Simulation summary

## hydrogen-passivated (2×1) reconstruction of the silicon (001) surface, outside the reaction site, reaction SiH3CH3(g) → SiH2CH3* + H* (dissociative adsorption) at the two atoms of one dimer (bare Ge and bare Ge), 2.36 nm² surface cell
HSE06-D3(BJ)//r²SCAN+rVV10 results
remark: r2SCAN+rVV10 missed its lab check on barriers
energy barrier measured from the adsorbed state: 0.55 eV
transition-state energy relative to the separated reactants: 0.00 eV
reverse activation energy: 1.99 eV
ΔE‡_overall, largest rise from any state to a subsequent one: 0.55 eV